OFR2 predicts that YCu2Sb2S2O4 (space group I4/mmm) has a density of states within about 0.4 eV of the Fermi level of 0.305 states/eV per atom.
DFT (PBEsol) gives Y(Ba) (next to 5 Ba and 4 Ga) in Ba4AuGa (space group P4/mmm) (1 of 16 replaced) a density of states within about 0.4 eV of the Fermi level of 0.946 states/eV per atom.
r2SCAN meta-GGA gives Na(Hf) in CdI2-type hafnium ditelluride (1 of 9 replaced) a density of states within about 0.4 eV of the Fermi level of 0.319 states/eV per atom.
HSE06 hybrid DFT gives Ni(As) (site 1 of 2) in Sc4As3Te (space group P63/mmc) (1 of 18 replaced) a density of states within about 0.4 eV of the Fermi level of 0.300 states/eV per atom.
HSE06 hybrid DFT predicts that Nb6WPt (space group I4/mmm) has a density of states within about 0.4 eV of the Fermi level of 0.599 states/eV per atom.
r2SCAN meta-GGA predicts that La2Ni3PtGe4 (space group P-4m2) has a density of states within about 0.4 eV of the Fermi level of 0.584 states/eV per atom.
HISS predicts that neutral V(C) (site 5 of 6) in WMoSi4C6 (space group P3m1) (supercell of 48 atoms) has a density of states within about 0.4 eV of the Fermi level of 0.191 states/eV per atom.
HSE06 hybrid DFT gives Rh(Ni) in TiCoNiCu (space group F-43m) (1 of 8 replaced) a density of states within about 0.4 eV of the Fermi level of 0.231 states/eV per atom.
BEEF-vdW gives Y4ScS5 (space group I4/mmm) a density of states within about 0.4 eV of the Fermi level of 0.503 states/eV per atom.
r2SCAN meta-GGA predicts that Y substituting for Sc (next to 4 Ga, 3 Pd and 1 Rh) in Sc4RhPdGa2 (space group R-3m) (1 in 16) has a density of states within about 0.4 eV of the Fermi level of 0.575 states/eV per atom.
DFT (PBEsol) predicts that Ba8Pd3Cu (space group R-3m) has a density of states within about 0.4 eV of the Fermi level of 0.754 states/eV per atom.
HSE12s+SOC gives CaIrAl4Si2 (space group P4/mmm) a density of states within about 0.4 eV of the Fermi level of 0.172 states/eV per atom.
HSE06 hybrid DFT gives Y3Ir2Ga9 (space group C2/m) a density of states within about 0.4 eV of the Fermi level of 0.201 states/eV per atom.
r²SCAN+SOC gives Fe2Co4InGa (space group P4/mmm) a density of states within about 0.4 eV of the Fermi level of 0.579 states/eV per atom, a largest spin moment on one atom of 3.030 μB and a largest orbital moment on one atom, in size of 0.050 μB.
DFT (PBEsol) gives a neutral C vacancy (site 1 of 5) in TaNbC2 (space group P-1) (32-atom cell) a density of states within about 0.4 eV of the Fermi level of 0.352 states/eV per atom.
r2SCAN meta-GGA gives GaAl2B2P2N3 (space group Cm) a density of states within about 0.4 eV of the Fermi level of 0.038 states/eV per atom.
DFT-LDA predicts that TaNb3S8 (space group Immm) has a density of states within about 0.4 eV of the Fermi level of 0.563 states/eV per atom.
r²SCAN+D3(BJ) predicts that neutral V(Ti) in Ti3TaN (space group Pm-3m) (supercell of 40 atoms) has a density of states within about 0.4 eV of the Fermi level of 0.697 states/eV per atom.
HSE06 hybrid DFT gives neutral V(Pd) in Ba2Pd6SnP (space group R-3m) (supercell of 30 atoms) (remark: doubtful: the average over energy may be far from the value at the Fermi level itself, and can even change the other way) a density of states within about 0.4 eV of the Fermi level of 0.320 states/eV per atom.
DFT (PBEsol) gives a neutral Ga interstitial in CaPd2GaGe (space group P4/nmm) (30-atom cell) a density of states within about 0.4 eV of the Fermi level of 0.485 states/eV per atom.
AM05 predicts that neutral H(i) in MgZnGa6 (space group P4/mmm) (supercell of 32 atoms) has a density of states within about 0.4 eV of the Fermi level of 0.346 states/eV per atom.
r²SCAN+SOC gives neutral V(Hf) in HfZrMoRh (space group P4mm) (supercell of 32 atoms) a density of states within about 0.4 eV of the Fermi level of 0.769 states/eV per atom.
DFT (PBEsol) predicts that neutral Co(i) in La6CoZn2 (space group P-62m) (supercell of 27 atoms) has a density of states within about 0.4 eV of the Fermi level of 1.116 states/eV per atom.
HSE06 hybrid DFT gives Ca2Ru4B2SnSi3 (space group I4mm) a density of states within about 0.4 eV of the Fermi level of 0.224 states/eV per atom and an energy of mixing from CaRu2BSi2 and CaRu2BSn2 in the P4/mmm structure of 8.331 meV/atom.